Sb4 Se3 [R-3m, No. 166], +1% uniaxial deformation along [1-100]; rVV10; lowest optical phonon frequency at Γ (imaginary shown as negative) 28.11 cm^-1
In2 Lu1 Zr3 [P-3m1, No. 164]; HSEsol; lowest optical phonon frequency at Γ (imaginary shown as negative) 73.91 cm^-1
CuAl2-type CuIn2 [I4/mcm]; HSE06 hybrid DFT; lowest optical phonon frequency at Γ (imaginary shown as negative) 68.50 cm^-1
Ca1 I1 N1 Sr1 [P-3m1, No. 164]; DFT (PBEsol); lowest optical phonon frequency at Γ (imaginary shown as negative) 49.00 cm^-1; average high-frequency dielectric constant 5.809; directionally averaged long-wavelength refractive index 2.410; refractive index difference ne − no 0.012
Ag2 Hg1 Pb1 Te4 [I-42m, No. 121]; DFT-LDA; lowest optical phonon frequency at Γ (imaginary shown as negative) 26.48 cm^-1
Al1 Ba2 O5 Y1 [Imma, No. 74]; MACE-MPA-0 (machine-learned potential); lowest optical phonon frequency at Γ (imaginary shown as negative) -70.88 cm^-1
Ga1 Ir3 Lu2 [R-3m, No. 166]; PET-OMat-S (machine-learned potential); lowest optical phonon frequency at Γ (imaginary shown as negative) 33.15 cm^-1
Al1 B2 Ga1 P4 [Pm, No. 6]; DFT (PBEsol); lowest optical phonon frequency at Γ (imaginary shown as negative) 76.13 cm^-1
Ag1 Cd5 Pd2 [Cmmm, No. 65]; PET-OMat-S (machine-learned potential) (remark: doubtful: it relaxed to a cell whose proportions differ from the given one's by over 8%); lowest optical phonon frequency at Γ (imaginary shown as negative) 40.29 cm^-1
Cr1 Mn1 Nb2 [Fm-3m, No. 225], +2% uniaxial deformation along [001]; DFT (PBEsol); lowest optical phonon frequency at Γ (imaginary shown as negative) 219.8 cm^-1
Br2 I1 Sc1 [P63/mmc, No. 194], in the TlBr2I lattice; DFT-LDA; lowest optical phonon frequency at Γ (imaginary shown as negative) -114.2 cm^-1
Ag1 Au1 Sn4 [P4/mmm, No. 123]; DFT (PBEsol); lowest optical phonon frequency at Γ (imaginary shown as negative) 36.01 cm^-1
Fe1 Pt5 [Cmmm, No. 65]; r2SCAN meta-GGA; lowest optical phonon frequency at Γ (imaginary shown as negative) 93.58 cm^-1
As3 Ga1 In3 Sb1 [Pmm2, No. 25]; MACE-MPA-0 (machine-learned potential); lowest optical phonon frequency at Γ (imaginary shown as negative) 41.26 cm^-1
Al4 As1 B2 P5 [P3m1, No. 156], +1.5% (0001) biaxial strain, out-of-plane dimension fixed; DFT (PBEsol); lowest optical phonon frequency at Γ (imaginary shown as negative) 57.54 cm^-1
Al1 As1 Ba2 O6 [Fm-3m, No. 225]; r2SCAN meta-GGA; lowest optical phonon frequency at Γ (imaginary shown as negative) 155.0 cm^-1; refractive index difference ne − no 0.000
ScAl3N4 [Amm2], +2% biaxial strain in the (010) plane; DFT (PBEsol); lowest optical phonon frequency at Γ (imaginary shown as negative) 170.7 cm^-1; directionally averaged lattice thermal conductivity κL at 300 K 70.48 W m⁻¹ K⁻¹; isotopically pure lattice thermal conductivity κ_pure at 300 K, averaged over x, y and z 70.53 W m⁻¹ K⁻¹
Ga2 La1 Ni4 Zr1 [P-6m2, No. 187]; MACE-MPA-0 (machine-learned potential); lowest optical phonon frequency at Γ (imaginary shown as negative) 76.09 cm^-1
Cu2Si [Immm]; DFT (PBEsol); lowest optical phonon frequency at Γ (imaginary shown as negative) 148.2 cm^-1; e-ph coupling constant 0.416; average distance an electron travels between collisions at 300 K 11.43 nm
H2 Se1 Zr1 [R3m, No. 160]; DFT (PBEsol); lowest optical phonon frequency at Γ (imaginary shown as negative) 187.5 cm^-1
S7 Se1 Sn2 Ta2 [P3m1, No. 156], +0.75% uniaxial deformation along [11-20]; rVV10; lowest optical phonon frequency at Γ (imaginary shown as negative) 17.71 cm^-1
Pd1 V1 [Pmma, No. 51]; r2SCAN meta-GGA; lowest optical phonon frequency at Γ (imaginary shown as negative) 53.34 cm^-1
GaAlN2 [P4/nmm], +4.5% shear strain between [110] and [001]; DFT (PBEsol); lowest optical phonon frequency at Γ (imaginary shown as negative) 155.3 cm^-1; directionally averaged lattice thermal conductivity κL at 300 K 16.42 W m⁻¹ K⁻¹; lattice thermal conductivity κ⊥ (normal to c) at 300 K 18.69 W m⁻¹ K⁻¹; phonon thermal conductivity along the c-axis at 300 K 11.88 W m⁻¹ K⁻¹; isotopically pure lattice thermal conductivity κ_pure at 300 K, averaged over x, y and z 16.49 W m⁻¹ K⁻¹
S9 W2 Y2 [P-1, No. 2]; PET-OMAD-S (machine-learned potential); lowest optical phonon frequency at Γ (imaginary shown as negative) 40.26 cm^-1
Al1 As4 Ga2 In1 [Pmm2, No. 25], (100) in-plane biaxial strain of +1.6%; DFT (PBEsol); lowest optical phonon frequency at Γ (imaginary shown as negative) 52.79 cm^-1
Au1 In1 Sb2 [P4/mmm, No. 123]; N12; lowest optical phonon frequency at Γ (imaginary shown as negative) 58.10 cm^-1
As1 In5 N2 P2 [R3m, No. 160], (0001) in-plane biaxial strain of +1.6%; PET-MAD-S 1.6 (machine-learned potential); lowest optical phonon frequency at Γ (imaginary shown as negative) 34.72 cm^-1
Ir1 La1 [P63/mmc, No. 194]; DFT (PBEsol); lowest optical phonon frequency at Γ (imaginary shown as negative) 67.77 cm^-1
Hf1 Ni1 P1 [P-6m2, No. 187]; DFT (PBEsol); lowest optical phonon frequency at Γ (imaginary shown as negative) 136.4 cm^-1
double perovskite MgLa2GeO6, +3% uniaxial deformation along [11-20]; r2SCAN+D3(BJ); lowest optical phonon frequency at Γ (imaginary shown as negative) 39.12 cm^-1; average high-frequency dielectric constant 4.394; directionally averaged long-wavelength refractive index 2.096
Mo3 V2 [R-3m, No. 166]; r2SCAN meta-GGA; lowest optical phonon frequency at Γ (imaginary shown as negative) 211.6 cm^-1
Au3 Ca1 Mg2 [P4/mmm, No. 123]; DFT (PBEsol); lowest optical phonon frequency at Γ (imaginary shown as negative) 54.21 cm^-1